Simulation summary

crystal & system & theory & remark & result \\
\hline
clean p(2×2)-reconstructed Ge(100) surface with asymmetric (buckled) dimers after uptake of 1.6 HF/nm² & reaction HF(g) → HF(surface, split or whole), 1.28 nm² surface cell & RPBE//r2SCAN+rVV10 & r2SCAN+rVV10 missed its lab check on metals & mean reaction energy (from zero up to this coverage) -1.06 eV; mean reaction energy (from 0.8 per nm² up to this coverage) -1.06 eV \\
Al(100) slab, initially bare, with O surface coverage of 9.4 atoms per square nanometre & reaction 1/2 O2(g) → O(surface), 1.27 nm² surface cell & rev-vdW-DF2//r2SCAN+rVV10 & r2SCAN+rVV10 missed its lab check; a rebuilt layer, which a real surface needn't reach & mean reaction energy (from zero up to this coverage) -4.81 eV; mean reaction energy (from 6.3 per nm² up to this coverage) -5.01 eV \\